DFT results

We ran r2SCAN+rVV10 on KBa₄Bi₃O (space group #140) (at a temperature of 300 K) and found that its cubic forces at classical thermal displacements percent of harmonic is 22, its four phonon percent of heat carrying phonons scattering is 15 and its tunnelling percent of conductivity is 9. We ran DFT (r2SCAN) on Nb₄AlC₃ (space group #194) (at a temperature of 300 K) and found that its cubic forces at classical thermal displacements percent of harmonic is 12, its four phonon percent of heat carrying phonons scattering is 17 and its tunnelling percent of conductivity is 0.00. We ran DFT (r2SCAN) on La₄FeOS₆ (space group #8) (at a temperature of 600 K) and found that its cubic forces at classical thermal displacements percent of harmonic is 25, its four phonon percent of heat carrying phonons scattering is 25 and its tunnelling percent of conductivity is 61. When Nb₂Ir₂InSb (space group #122) (at a temperature of 600 K) is calculated with DFT (r2SCAN), the cubic forces at classical thermal displacements percent of harmonic is 18, the four phonon percent of heat carrying phonons scattering is 7 and the tunnelling percent of conductivity is 5. We ran DFT (r2SCAN) on Cs₃AlGe₂O₇ (space group #15) (at a temperature of 300 K) and found that its cubic forces at classical thermal displacements percent of harmonic is 17, its four phonon percent of heat carrying phonons scattering is 15 and its tunnelling percent of conductivity is 22. When As₂Se₃ (arsenic triselenide) (space group #2) (at a temperature of 300 K) is calculated with r2SCAN+rVV10, the cubic forces at classical thermal displacements percent of harmonic is 17, the four phonon percent of heat carrying phonons scattering is 13 and the tunnelling percent of conductivity is 13. When SrAl₂Ge₂O₈ (space group #147) (at a temperature of 600 K) is calculated with DFT (r2SCAN), the cubic forces at classical thermal displacements percent of harmonic is 22, the four phonon percent of heat carrying phonons scattering is 24 and the tunnelling percent of conductivity is 18. When Ho₂CuGe₄O₁₂ (space group #2) (at a temperature of 600 K) is calculated with DFT (r2SCAN), the cubic forces at classical thermal displacements percent of harmonic is 21, the four phonon percent of heat carrying phonons scattering is 23 and the tunnelling percent of conductivity is 26. When CuGaTeSe (space group #24) (at a temperature of 300 K) is calculated with r2SCAN+rVV10, the cubic forces at classical thermal displacements percent of harmonic is 21, the four phonon percent of heat carrying phonons scattering is 14 and the tunnelling percent of conductivity is 1. When ZnMnCrS4 (space group Imma) (at 600 K) is calculated with DFT (r2SCAN), the cubic forces at classical thermal displacements percent of harmonic is 26, the four phonon percent of heat carrying phonons scattering is 10 and the tunnelling percent of conductivity is 8. We ran r2SCAN+U on Sr8Fe2Ru2O13 (space group C2/m) (at 300 K) and found that its cubic forces at classical thermal displacements percent of harmonic is 17, its four phonon percent of heat carrying phonons scattering is 5 and its tunnelling percent of conductivity is 13. When double perovskite Sr₂LuNbO₆ (at a temperature of 600 K) is calculated with DFT (r2SCAN), the cubic forces at classical thermal displacements percent of harmonic is 21, the four phonon percent of heat carrying phonons scattering is 20 and the tunnelling percent of conductivity is 36. When ZnIn₄P₄S (space group #160) (at a temperature of 600 K) is calculated with r2SCAN+rVV10, the cubic forces at classical thermal displacements percent of harmonic is 25, the four phonon percent of heat carrying phonons scattering is 26 and the tunnelling percent of conductivity is 3. We ran r2SCAN+U+rVV10 on V3O7 (space group Pmmn) (at 600 K) and found that its cubic forces at classical thermal displacements percent of harmonic is 22, its four phonon percent of heat carrying phonons scattering is 14 and its tunnelling percent of conductivity is 15. We ran r2SCAN+rVV10 on AsP₅ (space group #8) (at a temperature of 600 K) and found that its cubic forces at classical thermal displacements percent of harmonic is 20, its four phonon percent of heat carrying phonons scattering is 15 and its tunnelling percent of conductivity is 1. We ran DFT (r2SCAN) on SrTaAsO₆ (space group #149) (at a temperature of 600 K) and found that its cubic forces at classical thermal displacements percent of harmonic is 18, its four phonon percent of heat carrying phonons scattering is 11 and its tunnelling percent of conductivity is 14. We ran DFT (r2SCAN) on Li₃Sc(BO₃)₂ (space group #14) (at a temperature of 300 K) and found that its cubic forces at classical thermal displacements percent of harmonic is 14, its four phonon percent of heat carrying phonons scattering is 11 and its tunnelling percent of conductivity is 10. When EuClF (europium fluorochloride) (space group #129) (at a temperature of 300 K) is calculated with DFT (r2SCAN), the cubic forces at classical thermal displacements percent of harmonic is 20, the four phonon percent of heat carrying phonons scattering is 8 and the tunnelling percent of conductivity is 3. When kesterite AgCuZnSnSe₄ (at a temperature of 300 K) is calculated with r2SCAN+rVV10, the cubic forces at classical thermal displacements percent of harmonic is 23, the four phonon percent of heat carrying phonons scattering is 29 and the tunnelling percent of conductivity is 6. When NdZnSbO (space group P4/nmm) (at 300 K) is calculated with DFT (r2SCAN), the cubic forces at classical thermal displacements percent of harmonic is 20, the four phonon percent of heat carrying phonons scattering is 12 and the tunnelling percent of conductivity is 4. We ran r2SCAN+rVV10 on Sc2SnTe4 (space group C2/m) (at 300 K) and found that its cubic forces at classical thermal displacements percent of harmonic is 22, its four phonon percent of heat carrying phonons scattering is 9 and its tunnelling percent of conductivity is 8. When ordered Mg₀.₅Cd₀.₅Se₀.₅S₀.₅ (space group #156) (at a temperature of 300 K) is calculated with r2SCAN+rVV10, the cubic forces at classical thermal displacements percent of harmonic is 23, the four phonon percent of heat carrying phonons scattering is 21 and the tunnelling percent of conductivity is 1. When CaCoFeF6 (space group P42nm) (at 300 K) is calculated with r2SCAN+U, the cubic forces at classical thermal displacements percent of harmonic is 24, the four phonon percent of heat carrying phonons scattering is 23 and the tunnelling percent of conductivity is 23. We ran DFT (r2SCAN) on monoclinic nickel diphosphide (at a temperature of 600 K) and found that its cubic forces at classical thermal displacements percent of harmonic is 20, its four phonon percent of heat carrying phonons scattering is 15 and its tunnelling percent of conductivity is 1.